ZnTe/Hg0.0625Cd0.9375S0.25Se0.75 heterojunction on a (001) ZnTe substrate by HSE06+SOC -> ΔEc (second layer relative to the first layer) -1.41 eV, ΔEv (first layer relative to the second layer) 0.799 eV, computed band gap of the first layer 1.99 eV, computed band gap of the second layer 1.37 eV